Simulation summary

crystal; space group; case; theory; remark; electron band mass [m0]; observed
GaScO3; R32; -; PBEsol; -; 0.44; -
In3GaTe2Se2; -; ultrathin sheet, uniaxially strained in-plane by +2%, normal to a shortest lattice vector; PBE; -; 0.18; -
SiO2 (silicon(IV) oxide); I4_1/amd; -; PBEsol; -; 0.42; SiO2 (amorphous): electron mass 0.5 m_e (film, tunnelling effective mass, thermally grown thin oxide, Fowler-Nordheim tunnelling)
NaLiNb2O6; R3; ε_[0001] = -1.6%, uniaxial; r2SCAN; -; 1.40; -
CSiO4; P-6m2; -; r2SCAN; -; 0.68; -
CdSnO3; R3c; -; PBE; -; 0.15; -
KScHf2O6; Amm2; -; revPBE; doubtful; 2.21; -
Cd5SeTe4; R3m; -; LDA; -; 0.05; -